## hydrolytic cleavage of Si(CH3)(OH)2-OSiH3 (model cluster for low-k SiOCH) at its Si–O bond with the aid of H2SO4 in aqueous medium, with 3 extra water molecules treated explicitly, 1 mol L⁻¹ preassembled etchant, via an associative pathway
r2SCAN-D4/SMD//B3LYP-D4 results
remark: this method missed its lab check
Gibbs energy ΔG of the post-reactive complex relative to the reactants at infinite separation (25 °C): 23.3 kJ mol⁻¹

## aqueous-phase HCl attack that cleaves the Ti–O bond of the Ti-silicate model cluster Ti(OH)3-OSi(OH)3, 1 M pre-complexed etchant, +3 explicit H2O, new metal-ligand bond forms first
ωB97M-V/SMD//B3LYP-D4 results
remark: this method missed its lab check; includes the metal's uptake of water; the metal may hold too few waters; forms with a further bridge, which can be much lower, were left out
Gibbs energy ΔG of the post-reactive complex relative to the reactants at infinite separation (25 °C): 9.9 kJ mol⁻¹

## neutral Si–N hydrolysis of Si(NHSiH3)2F-NHSiH3 (Si3N4 cluster model) in water, pure water, 3 explicit water molecules added, via the associative pathway
PBE0-D3(BJ)/SMD//B3LYP-D4 results
remark: this method missed its lab check
Gibbs energy ΔG of the post-reactive complex relative to the reactants at infinite separation (25 °C): -18.7 kJ mol⁻¹

## aqueous cleavage of the Si-N bond of Si(OSi(OH)3)(OH)2-NHSiH3 (a cluster model of nitride with silica on it) by F⁻, associative pathway, 3 additional explicit waters, etchant concentration 1 mol/L
ωB97M-V/SMD//B3LYP-D4 results
remark: this method missed its lab check
Gibbs energy ΔG of the post-reactive complex relative to the reactants at infinite separation (25 °C): -14.2 kJ mol⁻¹

## the aqueous cleavage of the Ge-Si bond of Ge(SiH3)2F-SiH3 (a cluster model of SiGe) by OH⁻, 3 further explicit waters, etchant at 1 mol/L, associative path
PBE0-D3(BJ)/SMD//B3LYP-D4 results
remark: this method missed its lab check
Gibbs energy ΔG of the post-reactive complex relative to the reactants at infinite separation (25 °C): 1.7 kJ mol⁻¹

## hydrolytic cleavage of the silicon–nitrogen bond of the SiCN model compound Si(CH3)2(NH2)-NHSiH3 facilitated by aqueous H3PO4, associative pathway, 3 additional explicit waters, etchant concentration 1 mol/L
ωB97M-V/C-PCM//B3LYP-D4 results
remark: this method missed its lab check
Gibbs energy ΔG of the post-reactive complex relative to the reactants at infinite separation (25 °C): -23.8 kJ mol⁻¹

## the aqueous cleavage of the Ge-S bond of Ge(OH)3-SGeH3 (a cluster model of sulfur-passivated germanium) by H2O2 (keeping its O-O bond), 3 further explicit waters, etchant at 1 mol/L, associative path
r2SCAN-D4/SMD//B3LYP-D4 results
remark: this method missed its lab check
Gibbs energy ΔG of the post-reactive complex relative to the reactants at infinite separation (25 °C): 44.9 kJ mol⁻¹

## aqueous-phase Si-N cleavage by HF + H3PO4 in Si(NHSiH3)2(OH)-NHSiH3 (SiN cluster model), with 3 extra water molecules treated explicitly, 1 mol L⁻¹ preassembled etchant, via an associative pathway
LC-ωPBE-D3(BJ)/SMD//B3LYP-D4 results
remark: this method missed its lab check
Gibbs energy ΔG of the post-reactive complex relative to the reactants at infinite separation (25 °C): -34.2 kJ mol⁻¹